First-principles data

At the PBE0-D3(BJ)//ωB97X-D3(BJ) level, the gas-phase ion-pair formation e⁻ + CHF2 → CF2⁺ + H⁻ + e⁻ (remark: not checked against measurements) shows a thermochemical threshold at 0 K of 13.44 eV. According to PBE0-D3(BJ)//ωB97X-D3(BJ), the gas-phase dissociative ionization e⁻ + CHF2CH2 → CH2=CF2 + H⁺ + 2 e⁻ (parent molecule: 2,2-difluoroethyl radical) (remark: not checked against measurements) has a thermochemical threshold at 0 K of 15.18 eV. According to PBE0-D3(BJ)//ωB97X-D3(BJ), the gas-phase dipolar dissociation e⁻ + CF₃COOH → CF₃CO₂⁺ (ion–neutral complex) + H⁻ + e⁻ (parent molecule: trifluoroacetic acid) (remark: not checked against measurements) has a thermochemical threshold at 0 K of 11.69 eV. At the B2GP-PLYP-D3(BJ)//ωB97X-D3(BJ) level, electron-impact cracking of MoFCl₅ gas to MoCl₅⁺ + F + 2e⁻ (remark: not checked against measurements) shows a thermochemical threshold at 0 K of 11.87 eV. According to r2SCAN-D4//ωB97X-D3(BJ), SH⁻ formation from La(SH)₂ by gas-phase DEA with loss of neutral La(SH) (remark: not checked against measurements) has a thermochemical threshold at 0 K of 1.55 eV. According to r2SCAN-D4//ωB97X-D3(BJ), F⁻ formation from gaseous GeOF₂ by electron-induced ion-pair dissociation, leaving GeOF⁺ (remark: not checked against measurements) has a thermochemical threshold at 0 K of 11.53 eV. According to PBE0-D3(BJ)//ωB97X-D3(BJ), the gas-phase reaction e + CI → C⁺ + I + 2e (remark: not checked against measurements) has a thermochemical threshold at 0 K of 14.38 eV. At the PBE0-D3(BJ)//ωB97X-D3(BJ) level, the gas-phase dissociative ionization e⁻ + MoOCl(NH2) → MoOCl + NH2⁺ + 2 e⁻ (remark: not checked against measurements; a ground state's spin is unsure) shows a thermochemical threshold at 0 K of 14.74 eV.